Crystal	Space group	Case	Functional	Remark	Result
Co$_{2}$Fe$_{3}$Ti (100) surface	Cmmm	8.0 Å thick	GGA-PBE	doubtful	density of states within about 0.2 eV of the Fermi energy 0.865 states/eV per atom; spin polarization near the Fermi level -42.78 %; largest local magnetic moment (spin contribution) 2.700 μB
Co6Pd	C2/m	-	PW91	-	density of states within about 0.2 eV of the Fermi energy 1.018 states/eV per atom; spin polarization near the Fermi level -74.30 %; largest local magnetic moment (spin contribution) 1.720 μB
Ni$_{2}$Pd (11$\bar{2}$0) surface	P$\bar{3}$m1	5.2 Å thick	GGA-PBEsol	-	density of states within about 0.2 eV of the Fermi energy 1.875 states/eV per atom; spin polarization near the Fermi level -83.48 %; largest local magnetic moment (spin contribution) 0.892 μB
Ga$_{2}$Zr$_{3}$ (100) surface	P4/mbm	10.9 Å thick	DFT-LDA	-	density of states within about 0.2 eV of the Fermi energy 1.289 states/eV per atom
AuPd (110) surface	P4/nmm	8.1 Å thick	r2SCAN meta-GGA	-	density of states within about 0.2 eV of the Fermi energy 0.948 states/eV per atom
C54 TiGe2	Fddd	-	r2SCAN meta-GGA	-	density of states within about 0.2 eV of the Fermi energy 0.333 states/eV per atom
FeCoSi4	R-3m	(11-20) surface, 7.6 Å film	DFT-LDA	doubtful	density of states within about 0.2 eV of the Fermi energy 0.667 states/eV per atom
FeB-type titanium monosilicide (100) surface	-	9.8 Å thick	DFT-LDA	-	density of states within about 0.2 eV of the Fermi energy 0.612 states/eV per atom
Re	P63/mmc	(0001) surface, 4.5 Å film	GGA-PBE	-	density of states within about 0.2 eV of the Fermi energy 0.948 states/eV per atom
NaCl-type scandium monosulfide (110) surface	-	9.1 Å thick	DFT-LDA	-	density of states within about 0.2 eV of the Fermi energy 0.763 states/eV per atom
fluorite-type Sn$_{2}$Pt	-	-	GGA-PBEsol	-	density of states within about 0.2 eV of the Fermi energy 0.347 states/eV per atom; average v$_{F}$ 8.809 10⁵ m/s
CuAu$_{2}$Pt$_{3}$ (100) surface	C2/m	8.5 Å thick	GGA-PBEsol	doubtful	density of states within about 0.2 eV of the Fermi energy 0.693 states/eV per atom
rhombohedral bismuth (0001) surface	R$\bar{3}$m	15.5 Å thick	GGA-PBEsol	doubtful	density of states within about 0.2 eV of the Fermi energy 0.136 states/eV per atom
niccolite (nickel arsenide)	-	(10$\bar{1}$0) face, 9.4 Å thick	r2SCAN meta-GGA	-	density of states within about 0.2 eV of the Fermi energy 0.685 states/eV per atom
NiPd (10$\bar{1}$0) surface	R$\bar{3}$m	5.4 Å thick	GGA-PBEsol	-	density of states within about 0.2 eV of the Fermi energy 1.682 states/eV per atom; spin polarization near the Fermi level -75.93 %; largest local magnetic moment (spin contribution) 0.962 μB
TiVO4	Cmmm	(010) surface, 9.7 Å film	r2SCAN meta-GGA	-	density of states within about 0.2 eV of the Fermi energy 0.266 states/eV per atom; spin polarization near the Fermi level 100 %; largest local magnetic moment (spin contribution) 1.108 μB
marcasite chromium diantimonide (001) surface	-	7.9 Å thick	GGA-PBE	-	density of states within about 0.2 eV of the Fermi energy 0.571 states/eV per atom; spin polarization near the Fermi level 38.68 %; largest local magnetic moment (spin contribution) 3.912 μB
PrFe2GaSb	I4mm	-	DFT-LDA	doubtful	density of states within about 0.2 eV of the Fermi energy 0.998 states/eV per atom
palladium (Pd)	-	(111) face, 6.8 Å thick	GGA-PBE	-	density of states within about 0.2 eV of the Fermi energy 2.540 states/eV per atom
NbWS2Se2	Cm	sheet, 2 layers	r2SCAN+rVV10	-	density of states within about 0.2 eV of the Fermi energy 0.577 states/eV per atom
manganese(II) oxide (MnO)	-	film, in (001) orientation,, approximately 11 Å thick, with Co on the outermost Mn sites	PW91	-	density of states within about 0.2 eV of the Fermi energy 0.615 states/eV per atom; spin polarization near the Fermi level -17.42 %; largest local magnetic moment (spin contribution) 4.096 μB
silver chloride (AgCl)	-	film, in (110) orientation,, approximately 10 Å thick, with Au on the outermost Ag sites	GGA-PBEsol	doubtful	density of states within about 0.2 eV of the Fermi energy 0.159 states/eV per atom
delta′-dititanium nitride (001) surface	I4$_{1}$/amd	11.0 Å thick	GGA-PBEsol	-	density of states within about 0.2 eV of the Fermi energy 0.612 states/eV per atom
fcc titanium	-	-	WC	-	density of states within about 0.2 eV of the Fermi energy 1.733 states/eV per atom; average v$_{F}$ 3.400 10⁵ m/s